In-Ga-Zn oxide (amorphous, 3:2:1 metal atomic ratio), O atom (bonded to 3 In at 2.10 to 2.14 Å), melt-quench model no. 1, without defects | r²SCAN with semicore states (remark: such values missed their lab check; a learned potential made the glass) | nuclear quadrupole coupling constant C_Q of ¹⁷O 5.32 MHz